Calculated properties

[r2SCAN molecular dynamics] O-modified Al(111) (14.5 O nm⁻² added to the bare surface), recoil ejection of O from the surface, 0.83 nm² slab at 0 K, outermost O with 3 bonds to substrate Al, launched at 11.43 eV along the outward normal, single run: normal component of the O kinetic energy after 4.69 fs = 9.84 eV, normal component of the O kinetic energy after 10.04 fs = 6.58 eV, normal component of the O kinetic energy after 15.58 fs = 4.15 eV, normal component of the O kinetic energy after 24.03 fs = 2.75 eV, normal component of the O kinetic energy after 34.04 fs = 2.02 eV, normal component of the O kinetic energy after 43.59 fs = 1.62 eV